According to r²SCAN on r²SCAN+rVV10 geometries, a surface O atom (bonded to Ga, and to Zr of the adsorbate; 0.1 Å above the adsorbate-free surface's top heavy atom) beside the adsorbed product of the step O-H* + O-Zr(NEtMe)3* → (O)2Zr(NEtMe)2* + HNEtMe (earlier: Zr(NEtMe)4 binds at O-H and loses NEtMe as HNEtMe) on amorphous InGaZnO4 with 6.9 OH per nm² (coverage 0.86 per nm²) (remark: one small patch, and a learned potential made the glass; the surface is metastable, as it has a lower form; the product may have lower forms) has a Bader charge of O (ground state) of -1.26 e and a Bader charge of O (with the core hole, counting its charge) of -0.75 e.
At the optB88-vdW//rev-vdW-DF2 level, *CH3CHOH → *CH3CHO + *H over Ni(111) (remark: not checked against measurements) shows a reaction energy (each species adsorbed separately) of -0.46 eV.
At the HSE06 hybrid DFT level, a F–F defect pair (F_{O}–F_{O}) in θ-Al2O3 (charge -1, spin 1/2, on the O site with 3 Al at a mean 1.83 Å and the O site with 3 Al at a mean 1.79 Å, about C1 symmetry, nucleus: Al with 5 O at 1.88 to 2.04 Å, 2.86 Å from the atom with the most spin) shows a quadrupole coupling eQVzz/h of ²⁷Al of -4.74 MHz, a field-gradient asymmetry η of 0.78, a net spin on the atom (in its Voronoi cell) of 0.239 electrons, a net s spin on the atom (in its PAW sphere) of 0.059 electrons, a net p spin on the atom (in its PAW sphere) of 0.048 electrons and a net d spin on the atom (in its PAW sphere) of 0.010 electrons.
According to PBEsol on HSE06 geometries, a C–In defect pair (C_{Si}–In_{Si}) in diamond cubic Si (charge 0, spin 1/2, about Cs symmetry, nucleus: Si with 3 Si at 2.32 to 2.34 Å and 1 In at 2.61 Å, with the most spin, mean of 2 alike) (remark: the cell is far too small for this state; the isotropic part lacks core polarization) has an isotropic ²⁹Si hyperfine coupling a of -9.61 MHz and an axial ²⁹Si hyperfine coupling b (A∥ = a + 2b) of -6.65 MHz.
According to optB86b-vdW on r²SCAN geometries, Ge diffusing interstitially in TaTiN2 [I41/amd, tetragonal] (ordered phase of the alloy) (remark: not checked against measurements) has a migration barrier (in all three dimensions) of 1.96 eV, a solution energy at the highest saddle (against bulk Ge) of 11.23 eV, an energy of the true interstitial above the lowest form, where it takes a host atom's site of 1.25 eV and a migration barrier as a true interstitial, never resting on a host atom's site of 1.03 eV.
At the RPBE level, Al substituting for Ru at the Σ7 (321)[-111] symmetric tilt grain boundary in CsCl-type RuAl (one antisite atom per 1.00 nm²) (remark: not checked against measurements) shows a segregation energy from a substitutional site in bulk RuAl (negative if bound) (most stable site) of -0.45 eV.
According to r²SCAN on HSE06 geometries, a Ga–vacancy defect pair (Ga_{As}–Vac_{As}) in zinc-blende GaAs (charge +2, spin 1/2, about Cs symmetry, nucleus: Ga with 3 As at 2.43 to 2.47 Å and 1 Ga at 2.46 Å, 2.46 Å from the atom with the most spin, mean of 2 alike) (remark: probably depends on the cell's size) has a net spin on the atom (in its Voronoi cell) of 0.120 electrons.
At the r2SCAN meta-GGA level, SiGe (space group F-43m) doped with 7.3×10²⁰ cm⁻³ V occupying 3.12% of the Ge sublattice (ordered alloy phase, periodic dopants in the neutral charge state, undoped r2SCAN lattice vectors, spin-orbit effects omitted) (remark: the same calculation in HSE06 missed its lab check) shows a theoretical change in the band gap on doping (between the host-like band edges) of 0.137 eV.
At the DD-r²SCAN level, Ge substituting for Mg (Ge_{Mg}) in MgO [Fm-3m, cubic] (N↑ − N↓ equivalent to 0 μB at q = +2 and 1 μB at q = +1) (remark: one charge is never the lowest (negative U); from an extrapolated curve; such barriers missed their lab check, and real ones can be far lower) shows a classical capture barrier from the configuration-coordinate curves (electron capture at charge +2) of 0.05 eV, a Marcus capture barrier (electron capture at charge +2) of 0.02 eV and a Marcus capture barrier (hole capture at charge +1) of 1.37 eV.
At the r²SCAN+rVV10 level, the etch reaction SnF4(s) + 2 CH3OH(g) → SnF2(OCH3)2(g) + 2 HF(g) of SnF4 bulk [I4/mmm] shows an overall reaction energy per atom removed of 2.63 eV.
At the HSE06 on r²SCAN geometries level, an O atom (bonded to 1 In and 3 Zn; 2.96 Å from the defect) at an O vacancy holding one H (charge -1; as H on metal; the missing O was bonded to 2 In and 2 Zn; nearest metals Zn at 1.8 Å, Zn at 2.0 Å, In at 2.3 Å, In at 2.7 Å and Zn at 3.4 Å) in a-In-Zn-O (cation ratio In:Zn = 1:5) (remark: such values missed their lab check; a learned potential made the glass; it may ionize in a larger cell; metals trap two of the electrons, and in HSE06 such forms are almost never as stable as charge +1) shows a quadrupole coupling C_Q of ¹⁷O of -3.30 MHz.
At the r²SCAN+rVV10 level, the reaction Cl(g) + H* → HCl(g) (abstraction by a radical) at a surface Si atom on H-covered 4H-SiC(0001) (0.98 nm² cell) shows a change in the cell's outward dipole (after the step, with any gaseous product gone, from the surface before the step) of -0.02 e Å.